Simulation summary

At the r2SCAN+SOC level, InAuAs2 in P2/m shows a V/N of 22.3 Å³ per atom. At the PET-OMAD-S (machine-learned potential) level, BaPb$_3$Te$_4$ in Cmmm, #65 shows a bulk modulus of 34 GPa. At the r2SCAN+SOC level, MgMnNi4Au2N2 in I4/mmm (remark: not the ground state) shows a total magnetic moment per atom of 0.37 μ_B/atom. According to r2SCAN+SOC, ZrNb$_4$ in R$\bar{3}$m, #166 has a V/N of 18.9 Å³ per atom. At the r2SCAN+SOC level, HfMo3 in P4/mmm shows a V/N of 16.6 Å³ per atom. According to DFT-PBEsol, BiGaO$_3$ in Cm, #8 has an E$_{form}$ of -1.58 eV/atom. According to TM, Zr$_2$AuC in P6$_3$/mmc, #194 has a V/N of 16.7 Å³ per atom. According to HSE03, Ta3NbAsP3 in Cm has a calculated E$_g$ of 0.00 eV. At the EAM (force field) level, TaW4 in I4/m shows a V/N of 16.2 Å³ per atom. At the HSEsol level, HfTiCu$_4$In$_2$ in P4/mmm, #123 shows a lowest ω$_{opt}$(Γ) (< 0 if imaginary) of 66.42 1/cm. At the hybrid DFT (HSE06) level, ZrFe$_5$ in F$\bar{4}$3m, #216 (under 5 GPa) shows a lowest ω$_{opt}$(Γ) (< 0 if imaginary) of 168.1 1/cm. According to DFT-PBEsol, KTlCu2Br4 in I222 has a mean clamped-ion dielectric constant of 4.432 and a static refractive index n(0) averaged over directions of 2.105. At the rSCAN level, LaZrN$_2$I in P2$_1$/m, #11 (under 2 GPa) shows a calculated smallest direct gap of 2.463 eV. According to DFT (r2SCAN), Al$_2$B$_3$N$_5$ in R3m, #160 (remark: without LO-TO splitting) has a top zone-centre optical mode of 1227 1/cm. According to DFT (r2SCAN), TaMo$_5$Rh$_2$ in P$\bar{4}$m2, #115 has a volumetric mass density of 11.59 g/cm³, an average nearest-neighbour interatomic distance of 2.549 Å, a lattice parameter a of 4.966 Å, a length of lattice vector c of 5.033 Å and an average distance from the Mo site to its 14 nearest neighbors of 2.900 Å. At the r2SCAN+SOC level, AcInTe$_2$ in P2$_1$/m, #11 shows an E$_{form}$ of -1.31 eV/atom. At the PET-OMAD-S (machine-learned potential) level, Y$_2$CuAu in Fm$\bar{3}$m, #225 shows a bulk modulus of 83 GPa. At the HSE06+D3 level, chlorine azide in Cmc2$_1$, #36 (under 8 GPa) shows a calculated E$_g$ of 3.32 eV. According to MS-PBEl, Sc$_4$SSe$_3$Te$_2$ in R3m, #160 has a calculated smallest direct gap of 1.424 eV. At the DFT (r2SCAN) level, Hf$_3$C in Immm, #71 shows a volumetric mass density of 12.44 g/cm³, an average nearest-neighbour interatomic distance of 2.255 Å and an average distance from Hf to its 2 nearest neighbors of 2.258 Å. According to DFT-PBEsol, BaSrS$_2$O$_8$ in R$\bar{3}$, #148 (under 15 GPa) (remark: without LO-TO splitting) has a top zone-centre optical mode of 1172 1/cm. Measurements on CdTe (F-43m) find a longitudinal speed of sound of 3.4 km/s (zincblende, 300 K), a transverse speed of sound of 1.7 km/s (zincblende, 300 K) and a Debye temperature of 163 K (zinc blende, from elastic constants). According to PET-OMAD-S (machine-learned potential), zincblende cadmium(II) telluride has a polycrystalline P-wave velocity of 3.183 km/s, a polycrystalline shear wave velocity of 1.528 km/s and an elastic Debye temperature θ$_D$ of 157.5 K. According to DFT (r2SCAN), nickel monoboride in I4$_1$/amd, #141 has a near-Fermi-level density of states (DOS, window half-width ≈ 0.2 eV) of 0.555 states/eV per atom, a VRH shear modulus G of 116.0 GPa, an E$_{VRH}$ of 305.3 GPa, a relative energy vs. the Cmcm polymorph of 17.25 meV/atom, a polycrystalline Poisson's ratio ν (Hill average) of 0.315 and a polycrystalline P-wave velocity of 7.679 km/s. According to hybrid DFT (HSE06), Sn$_6$S$_3$Te$_2$Se in Cm, #8 (remark: doubtful: the reference from which the result counts may be unsound) has a mixing enthalpy with respect to Cm Sn$_2$STe and Cm Sn$_2$SSe of 1.062 meV/atom.